Compound & Symmetry & Functional & Maximum local magnetic moment [μ_B] & Volume magnetization μ$_{0M}$ [T] & Magnetic energy difference ΔE = E$_{other}$ − E$_{FM}$ (lowest-energy other order) [meV per magnetic atom] \\
\hline
AlCoCs$_{2}$O$_{4}$ & C2, #5 & r2SCAN+U & 2.74 & 0.00 & -213 \\